Crystal, Space group, System, experiment, Method, Remark, Result
cubic Sr3CaSe4, "Pm-3m, #221", -, -, LDA, -, calculated lowest direct bandgap 2.142 eV
Au3Mg4, I4/mmm, -, -, r2SCAN, doubtful, lattice parameter c 20.72 Å
hexagonal CaAuBi, "P63mc, #186", ε_biax = -1.5% in the (0001) plane, -, r2SCAN, -, density of states N(E) averaged over approximately E_F ± 0.2 eV 0.141 states/eV per atom; E_strain 5.359 meV/atom; mean biaxial stress (tension positive) -2.247 GPa
orthorhombic AlGaS2Te, "Pmm2, #25", -, -, r2SCAN, -, formation enthalpy -0.9 eV per atom
orthorhombic Sc2LiAgS4, "Ima2, #46", same cell size and shape as Sc2LiAgSe4, -, PBEsol, -, hole effective mass (harmonic mean over directions) 0.715 m_e
tetragonal HfRh4Cu2Si, "P4/mmm, #123", -, -, HSEsol+SOC, -, volume per atom 13 Å³ per atom
tetragonal MgScAlTe4, "I-4, #82", uniaxial [110] strain of -1%, -, r2SCAN, -, hole effective mass (harmonic mean over directions) 0.962 m_e; E_strain 0.428 meV/atom; uniaxial normal stress (compression negative) -0.385 GPa
SnMoS4, -, sheet, -, HSE06, doubtful: it includes the strain energy of another functional's geometry, formation enthalpy -0.3 eV per atom
rhombohedral SnS2, "R-3m, #166", uniaxial [1-100] strain of -1.2%, "unstrained SnS2 (hexagonal, P-3m1): band gap 2.3 eV", LDA, -, calculated E_gap 1.0 eV
cubic Nb6NiAu, "Pm-3, #200", -, -, HSE06, -, calculated E_gap 0.0 eV
rhombohedral Ca2SrUO6, "R-3, #148", -, -, MACE-MPA-0 (machine-learned potential), -, minimum optical phonon frequency ω_min at the Γ point (imaginary modes negative) 114.2 cm-1
rhombohedral LiNaPb2Cl6, "R3, #146", "R3 ordering, 38% unlike pairs", -, HSE06, -, formation enthalpy -1.5 eV per atom
tetragonal Au12InSn2, "I4/m, #87", -, -, TM, -, calculated E_gap 0.0 eV
BaFeS2O8, P-3m1, +0.75% uniaxial strain along [0001], -, HSE06, -, ⟨ε_⊥⟩ -0.170 %
monoclinic ScBi3Fe2O9, "C2/m, #12", -, -, PBEsol, -, formation enthalpy -1.5 eV per atom
trigonal MgZnMo2N4, "P-3m1, #164", -, -, r2SCAN, -, a-axis lattice constant 2.902 Å; lattice parameter c 10.83 Å; density ρ 7.094 g/cm³; mean distance to the closest neighbouring atom 2.137 Å
Zr3Pd4P4, I-42m, -, -, PBEsol, -, volume per atom 17 Å³ per atom
MgSnGeO5, C2/c, -, -, SevenNet-l3i5 (machine-learned potential), -, formation enthalpy -1.9 eV per atom
monoclinic Pb2H2Cl4, "P21/c, #14", -, -, DD-r2SCANH, -, calculated E_gap 2.0 eV
orthorhombic Nb3SnC, "Cmcm, #63", ε_biax = +3% in the (100) plane, -, r2SCAN, -, volume per atom 17 Å³ per atom
trigonal KLi2AcBi2, "P-3m1, #164", -, -, SevenNet-0 (machine-learned potential), without LO-TO splitting, top zone-centre optical mode 313 cm-1
AgCu, P4/mmm, -1% uniaxial strain along [100], -, PBEsol, -, density of states N(E) averaged over approximately E_F ± 0.2 eV 0.286 states/eV per atom; E_strain 0.471 meV/atom
monoclinic BiInSb2Te6, "C2, #5", "C2 ordering, 54% unlike pairs", -, PET-OMAD-S (machine-learned potential), -, formation enthalpy -0.1 eV per atom
tetragonal β-Bi2O3, -, uniaxial [110] strain of +0.5%, -, PBEsol, -, E_strain -0.006 meV/atom; uniaxial normal stress (compression negative) 0.299 GPa
B20-type RhGe, -, -, -, PBEsol, -, density of states N(E) averaged over approximately E_F ± 0.2 eV 0.268 states/eV per atom; E − E(Pnma) 33.17 meV/atom
orthorhombic La3Cu, "Cmcm, #63", -, -, r2SCAN, -, volume per atom 31 Å³ per atom
Ta2Cr3C2N3, P3m1, -2.25% biaxial strain in the (0001) plane, -, r2SCAN, -, density of states N(E) averaged over approximately E_F ± 0.2 eV 0.226 states/eV per atom; E_strain 23.30 meV/atom; mean biaxial stress (tension positive) -18.11 GPa
triclinic C2H4FNS, "P-1, #2", -, -, r2SCAN, doubtful: it includes the strain energy of another functional's geometry, formation enthalpy -0.4 eV per atom
gray As, R-3m, -, "a = 3.76, c = 10.55 Å (α (A7), hexagonal axes), density 5.727 g/cm³ (grey, 298 K)", r2SCAN+D3(BJ), -, a-axis lattice constant 3.757 Å; lattice parameter c 10.62 Å; density ρ 5.753 g/cm³; mean distance to the closest neighbouring atom 2.512 Å; shortest bond length from As to its first coordination sphere 2.512 Å; longest center-to-vertex distance in the As coordination polyhedron 2.512 Å
tetragonal Sc2Rh4ZnAl, "P4/mmm, #123", -, -, PBEsol, -, bulk modulus 177 GPa
orthorhombic TiTa2Ge6, "C222, #21", -, -, PBEsol, -, formation enthalpy -0.4 eV per atom
NbNi2Al5, I4/mmm, -, -, HSE06, -, calculated E_gap 0.0 eV